When h-BN-like ZnO with 25% Cd substitution on the cation sublattice, layers constrained to be planar (-3% biaxial strain relative to the wurtzite phase's (0001) plane, one Zn36Cd12O48 SQS cell) is calculated with r2SCAN (remark: not checked against measurements), the energy relative to the wurtzite film is 330.4 meV per formula unit.
When an In atom (bonded to 6 O; 3.89 Å from the defect) at interstitial H (charge -1; as a hydroxyl; nearest metals In at 2.6 Å, In at 2.7 Å, In at 2.7 Å, In at 3.0 Å and In at 3.1 Å) in a-InZnO (In:Zn = 5:1) is calculated with LAK on r²SCAN geometries (remark: such values missed their lab check, which had only other elements; a learned potential made the glass; it may ionize in a larger cell; metals trap two of the electrons, and in HSE06 such forms are almost never as stable as charge +1; includes a lasting rearrangement of the glass), the quadrupole coupling C_Q of ¹¹⁵In is 141 MHz.
We ran transition-state theory with Eckart tunneling on PW6B95-D3(BJ)//ωB97X-D3(BJ) on the gas-phase abstraction Rh(acac)(cod) + CH3 → Rh(cyclo[CH2CH2CHCHCH2CHCHCH])(acac) + CH4 (acac: acetylacetonate, cod: 1,5-cyclooctadiene) (remark: not checked against measurements) and found that its log10 of the rate constant in cm³ molecule⁻¹ s⁻¹ (100 °C, high-pressure limit) is -15.8, its log10 of the rate constant in cm³ molecule⁻¹ s⁻¹ (200 °C, high-pressure limit) is -15.3, its log10 of the rate constant in cm³ molecule⁻¹ s⁻¹ (300 °C, high-pressure limit) is -14.9 and its log10 of the rate constant in cm³ molecule⁻¹ s⁻¹ (400 °C, high-pressure limit) is -14.6.
We ran r²SCAN+rVV10 on the etch step (*N)2(*NH)Si(OH) + H2O(g) + H2O(g) → (*N)(*NH)Si(OH)2 + *NH + H2O(g) (H2O breaking the Si-N back bond (to *N), with a second H2O as the proton's relay) on β-Si3N4(0001) with 6.0 OH and 6.0 NH per nm² (1.50 nm² cell) (remark: this method missed its lab check on barriers; the surface is metastable, as it has a lower form) and found that its activation barrier (from the adsorbed state) is 2.09 eV, its transition-state energy (relative to the separated reactants) is 0.83 eV and its reverse barrier (from an intermediate) is 0.97 eV.
When a Ge–N defect pair (Ge_Si–N_i) in Si (spin state with total moment 1 μB for defect charge 0 and 0 μB for defect charge -1, metastable form of the defect at charge 0) is calculated with HSE06 (remark: such barriers missed their lab check, and real ones can be far lower), the Marcus capture barrier (electron capture at charge 0) is 0.70 eV.
When the reaction Rh(acac)(CO)2* → Rh(CH3C(O)CHC(CH2)O)(CO)2* + H* on Rh(111) precovered with 15.9 Zn per nm² (1.57 nm² cell, acac: acetylacetonate) is calculated with RPBE//rev-vdW-DF2 (remark: the reactant is unbound in this method, so this means little), the activation barrier from the adsorbed reactant is 2.04 eV.
We ran optB88-vdW//rev-vdW-DF2 on the breakup of surface-bound HCOOH into adsorbed HCO and OH fragments on the (110) face of molybdenum already carrying 2.7 CH2CHCH2 per square nanometer (supercell area of 1.12 nm²) (remark: the same calculation in rev-vdW-DF2 missed its lab check on clean surfaces' barriers) and found that its activation barrier from the adsorbed reactant is 0.31 eV.
When a Zn atom (bonded to 5 O; to 4 O without the defect; 2.71 Å from the defect) at interstitial H (charge +1; as a hydroxyl; nearest metals In at 2.4 Å, Zn at 2.4 Å, Zn at 2.5 Å, Zn at 2.6 Å and Zn at 2.7 Å) in amorphous In-Ga-Zn oxide (In:Ga:Zn = 2:1:3) is calculated with r2SCAN (remark: such values missed their lab check; a learned potential made the glass), the quadrupole coupling C_Q of ⁶⁷Zn is -25.4 MHz and the field-gradient asymmetry η is 0.70.
When a Zn atom (bonded to 3 O at 1.92 to 2.04 Å and 1 S at 2.26 Å; bonded to the added S; 1.6 Å into the amorphous InGaZn4O7 from the interface) at an O vacancy with added S (charge 0; 0.1 Å into the amorphous Al2O3 from the interface) in a stack of a-Al2O3 on a-InGaZn4O7 is calculated with PBEsol ΔSCF on HSE06 geometries (remark: atoms' shifts narrowly missed their lab check; one small model of the interface; includes a wider rearrangement of the stack), the core-level Zn 2p binding-energy shift (relative to the mean line inside the amorphous InGaZn4O7 without the defect) is 0.31 eV, the initial-state part of the Zn 2p shift (relative to the mean line inside the amorphous InGaZn4O7 without the defect) is 0.49 eV and the final-state (screening) part of the Zn 2p shift (relative to the mean line inside the amorphous InGaZn4O7 without the defect) is -0.18 eV.
When an O atom (bonded to 1 In, 1 Ga and 1 Zn at 1.83 to 2.24 Å) in a-In–Ga–Zn–O with cation ratio In:Ga:Zn = 1:3:2 (defect-free, melt-quenched sample 8) is calculated with r2SCAN (remark: such values missed their lab check; a learned potential made the glass), the quadrupole coupling C_Q of ¹⁷O is -5.19 MHz and the field-gradient asymmetry η is 0.86.
We ran PBEsol on HSE06 geometries on a Cl–Ti defect pair (ClC–TiSi) in 4H-SiC (4H polytype, charge 0, spin 1/2, on the quasi-cubic site of C and the quasi-cubic site of Si, about Cs symmetry, nucleus: C with 4 Si at 1.87 to 1.89 Å, 4.05 Å from the atom with the most spin, mean of 2 alike) (remark: the ground state is unsure) and found that its isotropic ¹³C hyperfine coupling a is 21.1 MHz, its axial ¹³C hyperfine coupling b (A∥ = a + 2b) is 1.03 MHz and its net spin on the atom (in its Voronoi cell) is 0.012 electrons.
When Hg substituting for Si (HgSi) in α-quartz SiO2 (charge +1, spin 3/2, about C1 symmetry, nucleus: Hg with 2 O at 1.93 to 1.98 Å, part of the defect, 2.49 Å from the atom with the most spin) is calculated with PBEsol on HSE06 geometries (remark: a lower, rearranged state exists; the ground state is unsure), the net spin on the atom (in its Voronoi cell) is 0.153 electrons.
When the gas-phase oxidative addition RhCp + H2S → RhHCp(SH) is calculated with PBE0-D3(BJ)//ωB97X-D3(BJ) (remark: the same calculation in ωB97M-V missed its lab check on transition metals' reaction enthalpies), the reaction enthalpy at 298 K is -200.5 kJ/mol.
We ran rev-vdW-DF2 on N2O adsorbed on Ir(111) precovered with 7.8 CO per nm² (1.03 nm² cell) (remark: the layer rearranges into a higher form than its reference, and a lower one may exist) and found that its net Bader charge on the adsorbate is -0.66 e, its work function change on adsorption is 0.17 eV and its highest harmonic wavenumber of the adsorbate is 1543 cm-1.
When an In atom (bonded to 4 O at 2.05 to 2.23 Å) in amorphous In-Zn oxide (In:Zn = 1:2) (defect-free, quenched sample 5) is calculated with r2SCAN (remark: such values missed their lab check, which had only other elements; a learned potential made the glass), the quadrupole coupling C_Q of ¹¹⁵In is 254 MHz and the field-gradient asymmetry η is 0.88.
When a W–H defect pair (W_Hf–H_i) in HfZrO4 (Pc) (polar orthorhombic phase, Hf and Zr in alternate (001) planes, charge -1, C1 symmetry, local vibrational mode: the 2nd highest of 3) is calculated with r2SCAN, the isotope shift of the harmonic wavenumber (D in place of the defect's H) is -422.2 cm-1 and the harmonic H/D wavenumber ratio (D in place of the defect's H) is 1.397.
We ran RPBE on r²SCAN geometries on interstitial Ga in amorphous Ru37Ta37N26 (seeded in the largest open-volume sites and relaxed, site-averaged) (remark: not checked against measurements; a learned potential made the glass) and found that its solution energy (against bulk Ga) is 0.75 eV.
When Cd substituting for Sn (CdSn) in rutile SnO2 (charge -1, spin 1/2, about C2h symmetry, nucleus: Sn with 6 O at 2.06 to 2.07 Å, 4.21 Å from the atom with the most spin, mean of 4 alike) is calculated with PBEsol on HSE06 geometries (remark: the isotropic part lacks core polarization), the isotropic ¹¹⁹Sn hyperfine coupling a is 14.3 MHz and the axial ¹¹⁹Sn hyperfine coupling b (A∥ = a + 2b) is 0.14 MHz.
We ran optB86b-vdW on r²SCAN geometries on Pd migration by the vacancy mechanism in TiSi2 (Cmcm) (on Ti's site, paired with a vacancy of Ti, axes a < c < b) (remark: not checked against measurements; activation energies built on it missed their lab check) and found that its migration barrier (along [001]) is 3.95 eV, its upper bound on the migration barrier (within the (010) plane) is 4.62 eV, its upper bound on the migration barrier (in all three dimensions) is 5.93 eV and its top of the highest hop in which the guest moves (above the lowest guest-vacancy pair) is 3.95 eV.
When a gain peak (mostly the umbrella of CH3 bonded to N) in the infrared difference spectrum (after less before, reacting groups only, field normal to the surface, 20 cm-1 line width) of the step Ge-H* + Hf(NEtMe)4 → Ge-NEtMe* + HfH(NEtMe)3 on H-saturated Ge(100)-2×1 (two H per dimer, one on each Ge) (1.3 nm² surface cell) is calculated with r²SCAN+rVV10 (remark: the product may have lower forms), the harmonic wavenumber is 1432 cm-1.
When the reaction Co(iPr-dad)2* → Co(iPr-dad)* + iPr-dad* on Co/Si-terminated CoSi(100) precovered with 0.6 iPr-dad per nm² (1.56 nm² cell, iPr-dad: 1,4-diisopropyl-1,4-diazabutadiene) is calculated with optB88-vdW//rev-vdW-DF2 (remark: the same calculation in rev-vdW-DF2 missed its lab check on clean surfaces' barriers; close to its periodic image, so may depend on the cell's size; a lower path may have been missed; only an estimate, as no saddle converged), the activation barrier from the adsorbed reactant is 1.89 eV.
We ran harmonic transition-state theory on rev-vdW-DF2 on Ru(CH2CHCHCH2)(CO)3* dissociation into Ru(CH2CHCHCH2)(CO)2* and CO* on O-precovered Ru(0001) (10.1 O/nm²) (supercell area of 1.59 nm²) (remark: this method missed its lab check on clean surfaces' barriers; a ligand is bound by another atom than usual; the barrier may be too high, as the path starts above the reactants' lowest state; the saddle has no imaginary mode on a rigid slab; may be too fast, as any rise to the separated fragments isn't counted) and found that its log10 of the forward rate constant in s⁻¹ (200 °C) is 8.5, its log10 of the forward rate constant in s⁻¹ (300 °C) is 9.3 and its log10 of the forward rate constant in s⁻¹ (400 °C) is 9.9.
When gaseous AsH(NMe2) (name: (dimethylamido)hydridoarsenic) is calculated with binary-encounter-Bethe (BEB) theory on G0W0 levels//ωB97X-D3(BJ) (remark: not checked against measurements), the total electron-impact ionization cross section at 8 eV is 0.164 Å², the total electron-impact ionization cross section at 10 eV is 0.588 Å², the total electron-impact ionization cross section at 12 eV is 1.39 Å², the total electron-impact ionization cross section at 15 eV is 2.87 Å², the total electron-impact ionization cross section at 20 eV is 5.78 Å² and the total electron-impact ionization cross section at 30 eV is 9.84 Å².
When a Ca–Ca defect pair (CaAl–CaAl) in AlN (charge +1, spin 3/2, about C1 symmetry, nucleus: Ca with 5 N at 2.17 to 2.89 Å, part of the defect, 2.22 Å from the atom with the most spin) is calculated with r²SCAN on HSE06 geometries (remark: the ground state is unsure; the isotropic part lacks core polarization), the isotropic ⁴³Ca hyperfine coupling a is -6.12 MHz and the axial ⁴³Ca hyperfine coupling b (A∥ = a + 2b) is -2.29 MHz.
When an O atom (bonded to 3 In at 2.06 to 2.12 Å) (the higher in coupling of 2 such) in a-In–Ga–Zn–O with cation ratio In:Ga:Zn = 10:1:1 (defect-free, melt-quenched sample 6) is calculated with r2SCAN (remark: such values missed their lab check; a learned potential made the glass), the quadrupole coupling C_Q of ¹⁷O is 4.81 MHz and the field-gradient asymmetry η is 0.86.
We ran r²SCAN+rVV10 on a C atom (bonded to 3 H and C) of intact adsorbed EtSH on hydroxylated α-Al2O3(1-102), with 4.1 terminal OH and 4.1 bridging OH per nm² (coverage 0.82 per nm²) (remark: at best metastable, as a reacted form is lower) and found that its bond length C-H is 1.09 Å, its bond length C-C is 1.52 Å and its height above the adsorbate-free surface's top heavy atom is 2.3 Å.
When an O atom (bonded to 3 Ga; 2.92 Å from the defect) at an O vacancy holding one H (charge -1; as H on metal; the missing O was bonded to 3 Ga; nearest metals Ga at 1.5 Å, Ga at 1.8 Å, Ga at 2.2 Å, Ga at 3.3 Å and Ga at 3.4 Å) in amorphous Ga2O3 is calculated with LAK on r²SCAN geometries (remark: such values missed their lab check; a learned potential made the glass; metals trap two of the electrons), the quadrupole coupling C_Q of ¹⁷O is 5.57 MHz.
We ran DD-RSH-CAM on Mo on Zn's site in MgZnO2 (Pmc21) (an ordered alloy) (remark: this charge state isn't settled) and found that its distance from the Mo atom to its nearest neighbour, O (charge 0) is 2.00 Å and its displacement of the Mo atom from the lattice site (charge 0) is 0.34 Å.
We ran r2SCAN on one N atom captured by the Ti monovacancy in Ti5Si3 (P63/mcm) (lowest-energy Ti site, N coordinated by 5 Ti) (remark: not checked against measurements; includes the vacancy's move to another kind of site; a site further from the vacancy may bind it more) and found that its binding energy of interstitial N to the vacancy (positive if they attract, without zero-point energy) is -1.09 eV and its binding energy of interstitial N to the vacancy (positive if they attract, with zero-point energy) is -1.09 eV.
When the second saddle point on the pathway for aqueous-phase Si–N cleavage by H3PO4 in a SiF3–NHSiH3 cluster representing silicon nitride (4 further explicit waters, etchant at 1 mol/L, associative path; at this point: H transfer) is calculated with ωB97M-V/SMD//B3LYP-D4, the Si-N Wiberg bond order (bond to the leaving group) is 0.63, the intrinsic atomic orbital charge on the central Si is 1.99 e and the intrinsic atomic orbital charge on the leaving N is -1.07 e.
When Hf on La's site next to Hf on La's site in hexagonal La2O3 (P-3m1) (charge +2, on the O site with 4 La at 2.37 to 2.45 Å, atom: O with 2 Hf at 2.22 Å, 4 La at 2.66 to 3.25 Å and 3 O at 2.83 to 2.87 Å, 2.2 Å from the defect) is calculated with HSE06 ΔSCF on r²SCAN geometries (remark: such values missed their lab check), the core-level O 1s binding-energy shift (relative to the same site in the perfect crystal) is 0.98 eV and the core-level O 1s binding-energy shift (relative to the mean over O's sites in the perfect crystal) is 0.72 eV.
When an O atom (bonded to 2 In and 1 Ga at 1.87 to 2.24 Å) in a-InGaO (In:Ga = 3:1) (defect-free, melt-quenched sample 6) is calculated with HSE06 on r²SCAN geometries (remark: such values missed their lab check; a learned potential made the glass), the quadrupole coupling C_Q of ¹⁷O is 4.38 MHz.